{"compound": "Rb4TiPtBr12", "space_group": "P-3m1", "method": "LAK", "computed band gap [eV]": 1.7}
{"compound": "HfZrSSe3", "space_group": "P3m1", "system": "+1.5% biaxial strain in the (0001) plane", "method": "optB88-vdW", "computed band gap [eV]": 0.6}
{"compound": "YScF6", "space_group": "P-3m1", "method": "PBE", "computed band gap [eV]": 5.7}
{"compound": "Hf2SnGeO8", "space_group": "Cmmm", "system": "+1.5% biaxial strain in the (010) plane", "method": "PBE0@PBE", "computed band gap [eV]": 4.3}
{"compound": "ScSbSe2Te", "space_group": "R3m", "method": "HSE06", "computed band gap [eV]": 0.8}
{"compound": "NaHSeO4", "space_group": "P21/c", "system": "-1.2% uniaxial strain along [001]", "method": "r²SCAN", "computed band gap [eV]": 4.4}
{"compound": "AgGaSeTe", "space_group": "Cm", "method": "WC", "computed band gap [eV]": 0.0}
{"compound": "langasite-type Ba3Ga3Si2TaO14", "method": "HSE06@PBE", "computed band gap [eV]": 5.8}
{"compound": "Y3In2Al2GaN8", "space_group": "Cm", "system": "+2.4% uniaxial strain along [100]", "method": "PBEsol", "computed band gap [eV]": 1.1}
{"compound": "spinel Mg2SiO4", "system": "-3% biaxial strain in the (001) plane", "lab value": "unstrained Mg2SiO4 (forsterite, Pnma): band gap = 8.7 eV (300 K, normal-incidence specular reflectance)", "method": "HSE06+D3(BJ)", "computed band gap [eV]": 7.1}
{"compound": "SnGeTe2", "system": "freestanding sheet", "method": "PBEsol", "computed band gap [eV]": 0.7}
{"compound": "TaVSe5", "space_group": "I4mm", "method": "revTPSS", "computed band gap [eV]": 0.0}
{"compound": "Al5PAs2Sb2", "space_group": "Cm", "method": "PBEsol0", "computed band gap [eV]": 2.2}
{"compound": "K3Sb", "space_group": "P63/mmc", "lab value": "band gap = 1.1 eV (hexagonal, n-type photocathode)", "method": "GW (G₀W₀@PBE)", "computed band gap [eV]": 0.7}
{"compound": "PdPtSi2", "space_group": "P21/m", "system": "on the lattice of PdNiSi2", "method": "TPSS", "computed band gap [eV]": 0.0}
{"compound": "Na4AsBr", "space_group": "I4/mmm", "method": "HSE03", "remark": "doubtful: the step to a band edge, which was taken from another method's bands, may not hold here", "computed band gap [eV]": 0.0}
{"compound": "BeIBr", "space_group": "Ima2", "system": "-3.6% biaxial strain in the (001) plane, other dimensions held", "method": "PBE+D3(BJ)", "computed band gap [eV]": 4.2}
{"compound": "Ga4AlP5", "space_group": "R3m", "system": "+2.25% shear strain between [11-20] and [1-100]", "method": "LAK", "computed band gap [eV]": 2.1}
{"compound": "ZrHf3O8", "space_group": "P2/m", "method": "TPSS", "computed band gap [eV]": 4.0}
{"compound": "Sc7AlN8", "space_group": "Fmm2", "method": "HSE06", "computed band gap [eV]": 1.7}
{"compound": "2H-WSe2", "lab value": "band gap = 1.21 eV (indirect, bulk)", "method": "PBE0", "computed band gap [eV]": 2.2}
{"compound": "Co3NiSi4", "space_group": "R3", "system": "-1.2% uniaxial strain along [0001]", "method": "LDA", "computed band gap [eV]": 0.0}
{"compound": "cubic Li3Bi", "lab value": "band gap = 0.7 eV (thermal gap)", "method": "r²SCAN", "computed band gap [eV]": 0.8}
{"compound": "MnSiO3", "space_group": "R-3", "system": "on the lattice of MnGeO3", "method": "MS2", "computed band gap [eV]": 2.6}